With LAK on r2SCAN geometries, we obtain for an O atom (neighbours Ga at 1.89 Å (which has 4 O), In at 2.03 Å (4 O), Zn at 2.09 Å (4 O); 2.01 Å from the defect) at an O vacancy (charge 0; the missing O was bonded to 1 In, 2 Ga and 1 Zn; nearest metals Zn at 1.7 Å, Ga at 1.8 Å, Ga at 1.9 Å, In at 2.5 Å and Zn at 3.7 Å) in low-density a-InGaZnO<sub>4</sub> (ρ = 5.24 g/cm³) (remark: such values missed their lab check; a learned potential made the glass; the sign means little, as η is near 1) a quadrupole coupling C_Q of ¹⁷O of 4.77 MHz and a field-gradient asymmetry η of 0.96.

Calculations on the gas-phase reaction In(vinyl)3 → InH(vinyl)2 + C2H2 with r2SCAN-D4//PBE0-D3(BJ) (remark: not checked against measurements) yield an activation enthalpy at 298 K (one step) of 209.2 kJ/mol.